Simulation summary

CoIrRuSi8Ti (space group Pmm2) was studied in RPBE (remark: doubtful: it includes the strain energy of another functional's geometry), where its formation energy equals -0.34 eV per atom.
Hf2O9SnSr3 (space group P4/mmm) (under 7.5 GPa) was studied in r²SCAN, where its average volume per atom equals 13.2 A^3/atom.
HfWTi2O8 (space group Cmmm) (-3% uniaxial strain along [100], other dimensions held) was studied in HSEsol, where its computed band-gap energy equals 0.00 eV.
Within HSE06@PBE, Hf2S6Zr (space group R-3) ((0001) plane strained biaxially by +1%) is found to have a computed Eg^dir of 2.504 eV.
Within PBEsol, Au2CoIn3 (space group P3m1) is found to have a magnetic moment per atom of 0.23 μB per atom.
ordered HgSe0.25Te0.75 (space group R3m) ((0001) plane strained biaxially by -4.5%) was studied in PBEsol, where its average volume per atom equals 31.5 A^3/atom.
Within LDA, BiScSe2Te (space group R3m) (fixed BiGaSe2Te cell) is found to have a computed Eg^dir of 0.540 eV.
CuPt-ordered InGaP2 (space group R3m) (+3% biaxial strain in the (0001) plane) was studied in MACE-MPA-0 (machine-learned potential), where its average volume per atom equals 24.9 A^3/atom.
cubic O3PbZr (space group Pm-3m) was studied in r²SCAN, where its density ρ equals 7.982 g/cm3, its mean nearest-neighbor separation equals 2.253 Å, its unit-cell parameter a equals 4.161 Å and its average Pb-site bond length (12 nearest neighbors) equals 2.943 Å. In experiments on it, the density is 7.9826 g/cm³ (cubic perovskite, 520 K, X-ray density from lattice constant) and a = 4.16 Å (cubic perovskite, paraelectric, 523 K).
Within PBEsol, GeNi2Pt2Si3 (space group Pm) ((001) plane strained biaxially by -1.6%) is found to have a unit-cell parameter a of 5.298 Å, a unit cell dimension b of 3.419 Å, a c of 5.950 Å, a density ρ of 10.24 g/cm3, a mean nearest-neighbor separation of 2.322 Å and a smallest first-neighbour distance of germanium of 2.352 Å.
CrSi (space group Pm-3m) was studied in PBE, where its DOS near EF (about ±0.2 eV) equals 1.103 states/eV per atom, its average Fermi velocity equals 3.217 10⁵ m/s, its spin polarization around the Fermi energy equals -20.27 %, its maximum atom-resolved spin moment equals 1.182 μB and its E − E(P213) equals 243.1 meV per atom.
Within PET-OMat-S (machine-learned potential), Bi2FeO6Sc (space group R3) is found to have a G_VRH of 48.19 GPa, a VRH Young's modulus of 125.1 GPa, an elastic modulus C11 of 206.1 GPa, an elastic modulus C12 of 105.0 GPa, an elastic modulus C13 of 50.78 GPa and an elastic modulus C33 of 141.1 GPa.
InLiMn2O4 (space group Pmm2) was studied in SevenNet-0 (machine-learned potential), where its bulk elastic modulus equals 119 GPa.
Within HSE06, Ge3Sc2Se3Te3 (space group C2/m) is found to have a computed band-gap energy of 0.85 eV.
CaH4Sn (space group P-6m2) was studied in PET-MAD-S 1.6 (machine-learned potential) (remark: doubtful: it relaxed to a cell whose proportions differ from the given one's by over 8%), where its formation energy equals 0.07 eV per atom.
2H-AlCuO2 (under 5 GPa) was studied in PBEsol, where its computed Eg^dir equals 2.490 eV.